Computed values

- monoclinic Ga₆Mn₅ (110) (space group C2/m): DFT-r2SCAN workfunction 4.24 eV
- L12 InMg₃ (111): DFT-r2SCAN workfunction 3.79 eV
- tetragonal Sn₂Hf₆O (100) (space group P4/mnc): DFT-r2SCAN workfunction 3.45 eV
- orthorhombic Pt₃Ba₂Ge₅ (010) (space group Ibam): DFT-r2SCAN workfunction 3.49 eV
- tetragonal Y₃CSb (100) (space group P4/mbm): r2SCAN+rVV10 workfunction 2.84 eV
- monoclinic Zn₂Zr₄O (311̄) (space group C2/m): DFT-PBEsol workfunction 3.85 eV
- monoclinic PdNb₂Se₆ (201̄) (space group C2/m): r2SCAN+rVV10 workfunction 5.35 eV
- CaRuO3 (space group Pnma), (121) surface: DFT-r2SCAN workfunction 4.63 eV
- Au2GeO3 (space group Cmc21), (110) surface: DFT-r2SCAN workfunction 5.59 eV
- Co4Pd3 (space group I4/mmm), (107) surface: DFT-r2SCAN workfunction 4.82 eV
- Ag4TeSe5 (space group I4/m), (310) surface: r2SCAN+rVV10 workfunction 5.18 eV
- orthorhombic Bi₄La₅Se (011) (space group Immm): DFT-PBEsol workfunction 3.23 eV
- rhombohedral Fe₆VGe (0001) (space group R3̄m): DFT-r2SCAN workfunction 4.72 eV
- TiIr3Al2 (space group P-3m1), (0001) surface: DFT-r2SCAN workfunction 4.78 eV
- rhombohedral V₃Ti₄ (022̄7) (space group R3̄m): DFT-PBEsol workfunction 3.50 eV
- orthorhombic CoFeP (101) (space group Pnma): DFT-r2SCAN workfunction 4.51 eV
- monoclinic Ni₈ScP₂ (201̄) (space group C2/m), no spin: DFT-r2SCAN workfunction 4.97 eV
- orthorhombic GaAuCa (201) (space group Pnma): DFT-PBEsol workfunction 3.36 eV
- ZrMoGe (space group Pnma), (112) surface: DFT-r2SCAN workfunction 4.15 eV
- MnFeSi2 (space group P21), (102) surface: DFT-r2SCAN workfunction 4.45 eV
- Zr2Ga (space group I4/mcm), (312) surface: DFT-r2SCAN workfunction 3.84 eV
- ZrCoP (space group Pnma), (112) surface, no spin: DFT-r2SCAN workfunction 3.91 eV
- NaZr3Te6 (space group P-31m), (0001) surface: DFT-r2SCAN workfunction 3.07 eV
- tetragonal Au₂TbSi₂ (103) (space group I4/mmm): DFT-r2SCAN workfunction 4.44 eV